Simulation summary

CoNiAl3 (R3m), (0001) plane strained biaxially by -1%
functional: GGA-PBEsol
lattice constant a: 2.700 Å
lattice constant c: 31.25 Å
density: 5.014 g/cm³
mean distance to the nearest neighbour: 2.489 Å
shortest distance from Co to its first shell of neighbours: 2.436 Å
longest distance from Co to its first shell of neighbours: 2.700 Å

AgPbSn (Fmmm)
functional: r²SCAN
lattice constant a: 5.779 Å
lattice constant b: 9.941 Å
lattice constant c: 10.45 Å
density: 9.602 g/cm³
mean distance to the nearest neighbour: 3.011 Å

KNiCrF6 (Imma)
functional: PBE+U
lattice constant a: 7.228 Å
lattice constant b: 7.371 Å
lattice constant c: 10.40 Å

PbSiP2 (R3m)
functional: rVV10
lattice constant a: 3.805 Å
lattice constant c: 25.57 Å
density: 4.619 g/cm³
mean distance to the nearest neighbour: 2.375 Å
shortest distance from Si to its first shell of neighbours: 2.221 Å
longest distance from Si to its first shell of neighbours: 2.388 Å

CuAu-ordered InGaSb2 (P-4m2)
functional: GGA-PBE
lattice constant a: 4.537 Å
lattice constant c: 6.450 Å
density: 5.355 g/cm³
mean distance to the nearest neighbour: 2.753 Å

Li2NbBiSe6 (R-3)
functional: GGA-PBEsol
lattice constant a: 6.330 Å
lattice constant c: 19.21 Å
density: 5.902 g/cm³
mean distance to the nearest neighbour: 2.597 Å
shortest distance from Nb to its first shell of neighbours: 2.559 Å
longest distance from Nb to its first shell of neighbours: 2.559 Å

WC-type vanadium nitride
functional: GGA-PBE
lattice constant a: 2.740 Å
lattice constant c: 2.646 Å
density: 6.272 g/cm³
mean distance to the nearest neighbour: 2.062 Å
shortest distance from V to another atom: 2.062 Å
measured: VN (Fm-3m): density = 6.1 g/cm³ (given as specific gravity)

Ga2AlN3 (P3m1)
functional: LDA
lattice constant a: 3.129 Å
lattice constant c: 7.661 Å
density: 5.328 g/cm³
mean distance to the nearest neighbour: 1.904 Å
shortest distance from Al to its first shell of neighbours: 1.878 Å
longest distance from Al to its first shell of neighbours: 1.901 Å

MgInAlO4 (R3m), under 1.5 GPa
functional: GGA-PBE
lattice constant a: 3.306 Å
lattice constant c: 25.32 Å
density: 4.784 g/cm³
mean distance to the nearest neighbour: 1.954 Å
shortest distance from Al to its first shell of neighbours: 1.866 Å
longest distance from Al to its first shell of neighbours: 1.909 Å

CsCl-type MnAu, (111) plane strained biaxially by +3%
functional: GGA-PBE
lattice constant a: 3.254 Å
density: 12.16 g/cm³
mean distance to the nearest neighbour: 2.734 Å
shortest distance from Mn to its first shell of neighbours: 2.734 Å
longest distance from Mn to its first shell of neighbours: 2.845 Å
strain normal to the (111) plane: -1.493 %
measured: unstrained MnAu (β, CsCl type, Pm-3m): a = 3.255 Å

Li2TaNbO6 (R3), (0001) plane strained biaxially by +3%
functional: GGA-PBE
lattice constant a: 5.345 Å
lattice constant c: 13.75 Å
density: 5.620 g/cm³
mean distance to the nearest neighbour: 1.968 Å
shortest distance from Nb to its first shell of neighbours: 1.906 Å
longest distance from Nb to its first shell of neighbours: 2.135 Å

GaAlAsBi (R3m)
functional: GGA-PBE
lattice constant a: 4.314 Å
lattice constant c: 21.19 Å
density: 5.552 g/cm³
mean distance to the nearest neighbour: 2.568 Å
shortest distance from Al to its first shell of neighbours: 2.484 Å
longest distance from Al to its first shell of neighbours: 2.706 Å